## (101) surface of α-cristobalite SiO2 with 4.9 Q³ silanols/nm², band of the Si-O stretch of OH bonded to Si (mixed with the motion of the slab's own bonds; bend of OH bonded to Si; the lower in wavenumber of 2 such; one mode per cell) at the reacting site after the step O-HfI3* + H2S → O-HfI2(SH)* + HI (earlier: HfI4 binds at O-H and loses I as HI), 1.6 nm² supercell
rev-vdW-DF2 results
remark: such values missed their lab check in r2SCAN+rVV10; the product may have lower forms
ν̃_harm: 918 1/cm

## otherwise H-covered Si(110), band of the bend of SiH bonded to three Si (4 modes per cell) beside the reacting site before the step SiHCl3(g) → SiHCl2* + Cl* (at two bonded surface atoms (bare Ge and bare Ge)), 1.3 nm² cell
DFT-PBEsol results
intensity-weighted harmonic frequency ΣI_iω_i/ΣI_i: 585 1/cm

## HfO2 [Pca21], Zr on Hf's site next to interstitial H, charge -1, C1 symmetry, local vibrational mode: the highest of 3
PBEsol at r2SCAN's lattice results
ν_harm: 1504 1/cm

## β-Si3N4(0001) with 6.0 OH and 6.0 NH per nm², band of the bend of NH bonded to two Si (mixed with the torsion of OH bonded to Si; the lower in wavenumber of 2 such; 2 modes per cell) at the reacting site before the step O-H* + HfCl4 → O-HfCl3* + HCl, 1.5 nm² cell
HSE06-D3(BJ) results
remark: such values missed their lab check in r2SCAN+rVV10
intensity-weighted harmonic frequency ΣI_iω_i/ΣI_i: 818 1/cm

## amorphous InGaZnO4 with 6.9 OH per nm², band of the bend of OH bonded to Ga and In (the 2nd highest in wavenumber of 3 such; one mode per cell) at the reacting site before the step O-H* + O-AlMe2* → (O)2AlMe* + CH4 (earlier: AlMe3 monomer binds at O-H and loses Me as CH4), 1.2 nm² cell
rev-vdW-DF2 results
remark: such values missed their lab check in r2SCAN+rVV10; one small patch, and a learned potential made the glass
ν̃_harm: 802 1/cm

## bare Ru(0001), band of the skeletal bend at CH bonded to two C and Ru (the 3rd highest in wavenumber of 3 such; 3 modes per cell) at the reacting site after the step RuCp2 → Ru(C5H5)* + C5H5*, 1.0 nm² cell
rev-vdW-DF2 results
remark: such values missed their lab check in r2SCAN+rVV10; the product may have lower forms
intensity-weighted harmonic frequency ΣI_iω_i/ΣI_i: 563 1/cm

## 4H-carborundum [P6_3mc], C_Si–Ti_Si complex, 4H polytype, charge -1, C1 symmetry, local vibrational mode: the 4th highest of 5, mostly of atoms other than the defect's C, in a phonon gap
DFT (r2SCAN) results
remark: its lab check passed, but had no case like this
ν_harm: 684 1/cm